rubidium vanadium selenide (Rb<sub>4</sub>VSe<sub>4</sub>) in P4<sub>2</sub>/nmc, tetragonal by r²SCAN+rVV10 -> magnetization M 0.11 μB per atom
sodium magnesium molybdenum fluoride (NaMgMoF<sub>6</sub>) in P-31c, trigonal by r²SCAN+U -> magnetization M 0.33 μB per atom
MoPt2Zn in P4/mmm by r2SCAN meta-GGA -> magnetization M 0.00 μB per atom
thallium strontium uranium chloride (TlSrUCl<sub>6</sub>) in P-31c, trigonal by r²SCAN+U -> magnetization M 0.33 μB per atom